## β-Si3N4 [P63/m], interstitial Si, net spin 1 μB at charge +3 and 0 μB at charge +2, in a metastable form at charge +2
HISS results
remark: such barriers missed their lab check, and real ones can be far lower
ΔEb for hole capture, q = +2 (classical, from potential energy curves along the configuration coordinate): 0.05 eV
Marcus barrier for hole capture in charge state +2: 0.05 eV

## OH⁻-induced splitting of the Si–N bond of the water-solvated silicon nitride cluster Si(NH₂)₂F-NHSiH₃, 2 further explicit waters, etchant at 1 mol/L, associative path
PBE0-D3(BJ)/SMD//B3LYP-D4 results
remark: this method missed its lab check; ωB97M-V's Si-N barriers are far below those from measured etch rates
activation free energy at 25 °C (largest rise from the reactants or any earlier minimum): 53.8 kJ mol⁻¹
common logarithm of the transition-state theory (TST) rate per bond per second in 1 molar etchant at 25 °C: 3.4